DFT results

At the r2SCAN level, Al at the (10-11)[1-210] symmetric tilt grain boundary in hcp Ru (substituting for Ru 1.9 Å from the boundary plane, one solute atom per 0.66 nm²) (remark: this method missed its lab check) shows a segregation energy ΔE_seg from a bulk Ru substitutional site (negative if bound) of -0.13 eV.